DFT results

| formula | symmetry | case | method | result |
|---|---|---|---|---|
| Fe$_2$Ni$_9$As | P4/mmm | $\mathrm{Bi_{As}}$, site fraction 1/4 | r²SCAN | DOS near E$_F$ (about ±0.4 eV) 0.649 states/eV per atom; spin polarization near E$_F$ -48.95 %; total spin magnetic moment of the cell 47.14 μ_B; maximum spin magnetic moment on a single atom 3.264 μ_B |
| dilithium hexafluorozirconate(11-20) slab | P-31m | 5.0 Å slab | HISS | VBM depth below vacuum 11.2 eV |